First-principles data

We ran DFT (PBEsol) on tetragonal Sc3TaCo4 (space group P4/mmm) (-1% biaxial strain in the (001) plane) and found that its volume is 14 Å³ per atom.
When anti-ThCr2Si2-type Er2BiO2 (space group I4/mmm) (at 2.5 GPa) is calculated with MACE-MPA-0 (machine-learned potential), the volume is 20 Å³ per atom.